First-principles data

| Compound | Space group | Method | Electron mean free path λ at 300 K (r2SCAN) [nm] |
|---|---|---|---|
| ZrRhIn | P-62m | phonons alone in r²SCAN, at 300 K | 2.3 |